- WC in P6̄m2, isolated 1.75 nm thick (112̄0) slab, 12 monolayers: PBEsol on rescaled r2SCAN geometries (remark: not checked against measurements) per-atom excess energy E_exc vs. bulk (0 K) 0.308 eV/atom, surface excess energy based on nominal area at 0 K 4.17 J/m2
- silicon on the Al sublattice at the Σ5 (210)[001] symmetric tilt grain boundary in L1₂-ordered Al₃Sc, GB solute coverage = 0.89 atoms nm⁻²: r2SCAN + Landauer transport (remark: this method missed its lab check on pure metals' clean boundaries; may not be converged) ΔRA relative to the clean boundary 0.080 fΩ m², ASR (area-specific resistance) 1.61 fΩ m², ⟨R⟩, average electron reflection probability 48.2 %, Landauer–Büttiker conductance per unit area 0.2984 ×10¹⁵ S/m²
- (2×2)-O/Ru(0001) (1/4 ML O, hcp) with an additional 4.0 F nm⁻² adsorbed, removal of one surface atom as RuF(g), 1.01 nm^2 surface supercell: rev-vdW-DF2//r2SCAN+rVV10 (remark: not checked against measurements; an upper bound) minimum removal energy over the sites sampled, any ligands coming from the surface 7.60 eV
- Si(100)-(2×1):H with one H per dimer atom, reaction Ge2H6 → GeH2(GeH3)* + H* (opening one of the surface's Si-Si bonds), at a gas pressure of 10 Pa, in a 1.18 nm² simulation cell: transition-state theory on ωB97M-V//r2SCAN+rVV10 (remark: r2SCAN+rVV10 missed its lab check on sticking probabilities) Arrhenius activation energy at 250 °C, relative to the adsorbed state 2.58 eV, log10[k(250 °C)/s⁻¹] for the adsorbed precursor state reacting -12.1, log10 of the rate constant of the reverse reaction in s⁻¹ at 250 °C -13.1, log10 of the reactive uptake coefficient at 250 °C -24.2
- bare Mo(110), Si atom (in SiH; bonded to H, and to 4 Mo of the surface) of reacted SiHCl3 (split into SiH (on Mo) and 3 × Cl (on Mo)), coverage 0.89 per nm²: r2SCAN+rVV10 (remark: other products may be lower) bond distance R(Si–H) 1.49 Å, shortest adsorbate–surface Si–Mo distance 2.43 Å, largest Si(adsorbate)–Mo(surface) bond distance 2.77 Å, Δz above the uppermost heavy atom of the adsorbate-free surface 1.8 Å
- rocksalt-structured MgO/CaO superlattice with (001) interfaces, 1 and 1 cation planes in turn, stress-free, space group P4/mmm, pseudocubic axes a ≤ b, single domain at 0 K and fixed strain: DFT (PBEsol) (remark: not checked against measurements; r2SCAN+rVV10 misses the rise in permittivity seen in real (Be,Mg)O films) mean static relative permittivity 37.5, static permittivity ε⊥ perpendicular to the layers 44.0, a-axis static dielectric constant 34.2, static permittivity εb 34.2, static permittivity parallel to the c axis 44.0
- zinc-blende Si₀.₅Ge₀.₅, vacancy on the Si sublattice adjacent to the H interstitial (V(Si)–Hᵢ), an ordered alloy, charge -2, spin 1/2, about Cs symmetry, nucleus: Ge with 4 Si at 2.41 to 2.43 Å, 4.17 Å from the atom with the most spin, mean of 2 alike: PBEsol on HSE06 geometries ∫(ρ↑ − ρ↓) dV over the atom's Voronoi cell 0.025 electrons
- W(110), with half a layer of O in threefold hollows (2×1), etch step *W + *OH + HCl(g) → *W-Cl + H2O(g) (HCl turning OH into H2O; once the site has reacted with 1 HCl), 1.13 nm² cell: rev-vdW-DF2//r2SCAN+rVV10 (remark: not checked against measurements; a better way to the gas may need less) ΔE_des of the gaseous product 0.59 eV
- Ba₂BiSb₂ in Immm, r2SCAN-relaxed structure, a < b < c: PBEsol + Boltzmann transport with a constant mean free path (remark: not checked against measurements; without dispersion, so weakly bound layers or chains may lie too far apart) three-axis-averaged transverse orbital Δρ/ρ(0) at Bℓ = 100 T nm (ℓ the mean free path) 2.3 %, three-axis-averaged transverse orbital Δρ/ρ(0) at Bℓ = 1000 T nm (ℓ the mean free path) 44 %, orbital Δρ∥/ρ0 averaged over three axes at Bℓ = 100 T·nm 1.3 %, orbital Δρ∥/ρ0 averaged over three axes at Bℓ = 1000 T·nm 21 %
- Ir(111) with adsorbed COOH: r2SCAN+rVV10//rev-vdW-DF2 (remark: the same calculation in rev-vdW-DF2 missed its lab check) formation energy taking H₂O(g), CH₄(g) and H₂(g) as reference states 1.05 eV
- NiAl in Pm3̄m, Ag diffusing by the vacancy mechanism, replacing nickel, with a nickel-site vacancy as its partner: optB86b-vdW on r2SCAN geometries (remark: not checked against measurements) solute–vacancy binding enthalpy at 0 K (positive when the pair is bound) 0.07 eV
- α-quartz SiO₂(0001) with 9.7 geminal OH groups per nm², etch step (*O)2Si(OH)2 + COF2(g) → (*O)2SiF(OH) + COF(OH)(g) (COF2 replacing OH), 1.44 nm^2 surface supercell: HSE06-D3(BJ)//r2SCAN+rVV10 (remark: r2SCAN+rVV10 missed its lab check on barriers) barrier height measured from the adsorbed state 1.18 eV, ETS relative to the separated reactants 0.93 eV, energy barrier of the back reaction from the adsorbed products 2.16 eV, highest overall barrier between any state and a later state, with the desorption step counted 1.18 eV